Simulation summary

tetragonal LiBe2AlS4 (space group #121), temperature: 300; Boltzmann equation in PET-MAD, on a structure that the potential relaxed and DFT didn't; Tr(κ_L)/3 at 300 K (BTE, ML interatomic potential) 40.42 W/(m·K); lattice thermal conductivity (LTC) along the highest-LTC direction, MLFF-based BTE, 300 K 43.04 W/(m·K); smallest principal value of the MLIP-based BTE lattice thermal conductivity tensor at 300 K 39.11 W/(m·K); max/min LTC anisotropy at 300 K (MLIP-BTE) 1.10; directionally averaged lattice thermal conductivity κ_L of the isotopically pure crystal at 300 K from the phonon BTE with an ML potential 41.54 W/(m·K); mean frequency-normalised phonon linewidth at 300 K from MLIP-based Boltzmann transport 0.51 %
hexagonal Au4Ga3RhO8 (space group #194), temperature: 300, grain: 50; Boltzmann equation in PET-MAD, on a structure that the potential relaxed and DFT didn't; Tr(κ_L)/3 at 300 K (BTE, ML interatomic potential) 18.67 W/(m·K); lattice thermal conductivity (LTC) along the highest-LTC direction, MLFF-based BTE, 300 K 22.83 W/(m·K); smallest principal value of the MLIP-based BTE lattice thermal conductivity tensor at 300 K 16.59 W/(m·K); max/min LTC anisotropy at 300 K (MLIP-BTE) 1.38; directionally averaged lattice thermal conductivity κ_L of the isotopically pure crystal at 300 K from the phonon BTE with an ML potential 19.41 W/(m·K); mean frequency-normalised phonon linewidth at 300 K from MLIP-based Boltzmann transport 1.34 %
rhombohedral LiGa2SnSb (space group #160), temperature: 300; Boltzmann equation in PET-MAD, on a structure that the potential relaxed and DFT didn't; Tr(κ_L)/3 at 300 K (BTE, ML interatomic potential) 8.83 W/(m·K); lattice thermal conductivity (LTC) along the highest-LTC direction, MLFF-based BTE, 300 K 9.56 W/(m·K); smallest principal value of the MLIP-based BTE lattice thermal conductivity tensor at 300 K 7.38 W/(m·K); max/min LTC anisotropy at 300 K (MLIP-BTE) 1.29; directionally averaged lattice thermal conductivity κ_L of the isotopically pure crystal at 300 K from the phonon BTE with an ML potential 8.98 W/(m·K); mean frequency-normalised phonon linewidth at 300 K from MLIP-based Boltzmann transport 1.26 %
cubic Fe2SiO4 (space group #227), temperature: 300; Boltzmann equation in PET-OMat, on a structure that the potential relaxed and DFT didn't; Tr(κ_L)/3 at 300 K (BTE, ML interatomic potential) 11.66 W/(m·K); lattice thermal conductivity (LTC) along the highest-LTC direction, MLFF-based BTE, 300 K 11.66 W/(m·K); smallest principal value of the MLIP-based BTE lattice thermal conductivity tensor at 300 K 11.66 W/(m·K); max/min LTC anisotropy at 300 K (MLIP-BTE) 1.00; directionally averaged lattice thermal conductivity κ_L of the isotopically pure crystal at 300 K from the phonon BTE with an ML potential 11.71 W/(m·K); mean frequency-normalised phonon linewidth at 300 K from MLIP-based Boltzmann transport 1.44 %; vs experimental value: Fe2SiO4 (fayalite, Pnma): thermal conductivity = 3.16 W/(m K)
rhombohedral LaZnAsO (space group #166), temperature: 300; Boltzmann equation in PET-MAD, on a structure that the potential relaxed and DFT didn't; Tr(κ_L)/3 at 300 K (BTE, ML interatomic potential) 6.03 W/(m·K); lattice thermal conductivity (LTC) along the highest-LTC direction, MLFF-based BTE, 300 K 7.09 W/(m·K); smallest principal value of the MLIP-based BTE lattice thermal conductivity tensor at 300 K 3.91 W/(m·K); max/min LTC anisotropy at 300 K (MLIP-BTE) 1.81; directionally averaged lattice thermal conductivity κ_L of the isotopically pure crystal at 300 K from the phonon BTE with an ML potential 6.08 W/(m·K); mean frequency-normalised phonon linewidth at 300 K from MLIP-based Boltzmann transport 2.31 %
rhombohedral HfW2Be2C4 (space group #166), temperature: 300; Boltzmann equation in PET-MAD, on a structure that the potential relaxed and DFT didn't; Tr(κ_L)/3 at 300 K (BTE, ML interatomic potential) 37.44 W/(m·K); lattice thermal conductivity (LTC) along the highest-LTC direction, MLFF-based BTE, 300 K 48.08 W/(m·K); smallest principal value of the MLIP-based BTE lattice thermal conductivity tensor at 300 K 16.17 W/(m·K); max/min LTC anisotropy at 300 K (MLIP-BTE) 2.97; directionally averaged lattice thermal conductivity κ_L of the isotopically pure crystal at 300 K from the phonon BTE with an ML potential 40.69 W/(m·K); mean frequency-normalised phonon linewidth at 300 K from MLIP-based Boltzmann transport 0.50 %
tetragonal ZrTiRu2Te2 (space group #115), temperature: 300; Boltzmann equation in PET-MAD, on a structure that the potential relaxed and DFT didn't; Tr(κ_L)/3 at 300 K (BTE, ML interatomic potential) 11.10 W/(m·K); lattice thermal conductivity (LTC) along the highest-LTC direction, MLFF-based BTE, 300 K 11.89 W/(m·K); smallest principal value of the MLIP-based BTE lattice thermal conductivity tensor at 300 K 9.53 W/(m·K); max/min LTC anisotropy at 300 K (MLIP-BTE) 1.25; directionally averaged lattice thermal conductivity κ_L of the isotopically pure crystal at 300 K from the phonon BTE with an ML potential 11.59 W/(m·K); mean frequency-normalised phonon linewidth at 300 K from MLIP-based Boltzmann transport 0.50 %
ZnGe5As2 (space group P-4m2), temperature: 300; Boltzmann equation in PET-MAD, on a structure that the potential relaxed and DFT didn't (remark: without scattering by electrons); Tr(κ_L)/3 at 300 K (BTE, ML interatomic potential) 27.84 W/(m·K); lattice thermal conductivity (LTC) along the highest-LTC direction, MLFF-based BTE, 300 K 30.52 W/(m·K); smallest principal value of the MLIP-based BTE lattice thermal conductivity tensor at 300 K 22.50 W/(m·K); max/min LTC anisotropy at 300 K (MLIP-BTE) 1.36; directionally averaged lattice thermal conductivity κ_L of the isotopically pure crystal at 300 K from the phonon BTE with an ML potential 29.70 W/(m·K); κ_ph(300 K) along a from Boltzmann transport with a machine-learned force field 30.52 W/(m·K)
rhombohedral InAlSb2 (space group #160), temperature: 300; Boltzmann equation in PET-MAD, on a structure that the potential relaxed and DFT didn't; Tr(κ_L)/3 at 300 K (BTE, ML interatomic potential) 14.68 W/(m·K); lattice thermal conductivity (LTC) along the highest-LTC direction, MLFF-based BTE, 300 K 15.73 W/(m·K); smallest principal value of the MLIP-based BTE lattice thermal conductivity tensor at 300 K 12.59 W/(m·K); max/min LTC anisotropy at 300 K (MLIP-BTE) 1.25; directionally averaged lattice thermal conductivity κ_L of the isotopically pure crystal at 300 K from the phonon BTE with an ML potential 14.80 W/(m·K); mean frequency-normalised phonon linewidth at 300 K from MLIP-based Boltzmann transport 0.60 %
monoclinic Mg(VO)2(PO4)2 (space group #14), temperature: 300; Boltzmann equation in PET-OMat, on a structure that the potential relaxed and DFT didn't (remark: without scattering by spins); Tr(κ_L)/3 at 300 K (BTE, ML interatomic potential) 4.02 W/(m·K); lattice thermal conductivity (LTC) along the highest-LTC direction, MLFF-based BTE, 300 K 4.88 W/(m·K); smallest principal value of the MLIP-based BTE lattice thermal conductivity tensor at 300 K 3.15 W/(m·K); max/min LTC anisotropy at 300 K (MLIP-BTE) 1.55; directionally averaged lattice thermal conductivity κ_L of the isotopically pure crystal at 300 K from the phonon BTE with an ML potential 4.02 W/(m·K); κ_ph(300 K) along a from Boltzmann transport with a machine-learned force field 4.63 W/(m·K)
orthorhombic MgAlAsSe (space group #25), temperature: 300; Boltzmann equation in PET-MAD, on a structure that the potential relaxed and DFT didn't; Tr(κ_L)/3 at 300 K (BTE, ML interatomic potential) 16.53 W/(m·K); lattice thermal conductivity (LTC) along the highest-LTC direction, MLFF-based BTE, 300 K 23.20 W/(m·K); smallest principal value of the MLIP-based BTE lattice thermal conductivity tensor at 300 K 12.11 W/(m·K); max/min LTC anisotropy at 300 K (MLIP-BTE) 1.92; directionally averaged lattice thermal conductivity κ_L of the isotopically pure crystal at 300 K from the phonon BTE with an ML potential 17.47 W/(m·K); mean frequency-normalised phonon linewidth at 300 K from MLIP-based Boltzmann transport 0.48 %
cubic Nb4Ru7ZnIn4 (space group #215), temperature: 300; Boltzmann equation in PET-MAD, on a structure that the potential relaxed and DFT didn't; Tr(κ_L)/3 at 300 K (BTE, ML interatomic potential) 5.91 W/(m·K); lattice thermal conductivity (LTC) along the highest-LTC direction, MLFF-based BTE, 300 K 5.91 W/(m·K); smallest principal value of the MLIP-based BTE lattice thermal conductivity tensor at 300 K 5.91 W/(m·K); max/min LTC anisotropy at 300 K (MLIP-BTE) 1.00; directionally averaged lattice thermal conductivity κ_L of the isotopically pure crystal at 300 K from the phonon BTE with an ML potential 6.06 W/(m·K); mean frequency-normalised phonon linewidth at 300 K from MLIP-based Boltzmann transport 0.83 %